r2SCAN with half a core hole predicts that an O atom (neighbours Ga at 1.87 Å (which has 4 O), Ga at 1.93 Å (4 O), Ga at 1.95 Å (5 O); 2.26 Å from the defect) at an O vacancy (charge 0; the missing O was bonded to 1 In and 2 Ga; nearest metals Ga at 1.6 Å, Ga at 2.1 Å, In at 2.2 Å, Ga at 3.0 Å and Ga at 3.3 Å) in a-InGaO (In:Ga = 1:5) (1 eV broadening, energy scale calibrated to ZnO's measured peak) (remark: such values missed their lab check; a learned potential made the glass) has an O K-edge absorption onset at a cross section of 0.25 Mb of 532.41 eV, a center of gravity of the O K-edge absorption from 528 to 548 eV of 539.28 eV, a location of the 1st of 3 maxima in the O K-edge absorption cross-section of 535.0 eV, an O K-edge NEXAFS peak energy (2nd peak out of 3) of 537.1 eV and an energy position of peak 3 of 3 in the O K-edge absorption spectrum of 540.1 eV.